{"compound": "substitutional indium on an zirconium site in a-ZrB₂", "system": "mean value over the sites sampled", "method": "r2SCAN", "remark": "not checked against measurements; a learned potential made the glass; sites were chosen for an easy hop of the host's atom", "E_b(solute–V_Zr), neighbouring pair, positive for attraction [eV]": 0.30}